| Crystal | Functional | Length of the breaking Mo-N bond in the transition state [angstrom] | Absolute value of the transition-state imaginary frequency, frozen slab [cm⁻¹] | Q_ads^TS (Bader, net) [e] | ΔZPE‡ (forward) [eV] |
|---|---|---|---|---|---|
| reaction Mo(N(CH3)2)2(NH2)* → Mo(N(CH3)2)(NH2)* + N(CH3)2* on Mo/N-terminated β-Mo2N(001) | rev-vdW-DF2 | 2.74 | 40 | -0.79 | -0.04 |
| reaction Mo((CH3)3CN)(N(CH3)2)2* → Mo((CH3)3CN)(N(CH3)2)* + N(CH3)2* on Mo(110) | rev-vdW-DF2 | 2.35 | 30 | -1.16 | -0.04 |